First-principles data

At the DFT (LDA) level, HfW2MoN2 (P4mm) shows an enthalpy of formation of -0.90 eV atom⁻¹.

At the rev-vdW-DF2 level, β-gallium monosulfide (fixed GaSe cell) shows an elastic constant C33 of 4.76 GPa, an elastic constant C44 of 5.21 GPa and a Poisson's ratio (Hill) of 0.103. In experiments on unstrained GaS (P63/mmc), the C44 is 8 GPa. In experiments on unstrained GaS (β, P63/mmc), the C33 is 36.4 GPa (neutron scattering).

At the DFT-PBEsol level, In4Al4As3Sb5 (Pmm2) (fixed In4Ga4As3Sb5 cell) shows a mean distance to the closest neighbouring atom of 2.621 Å and an average distance from the Al site to its 4 nearest neighbors of 2.605 Å.

According to DFT-PBEsol, PbTiO2S (P4mm) (remark: without LO-TO splitting) has a highest Γ-point phonon frequency of 461 1/cm.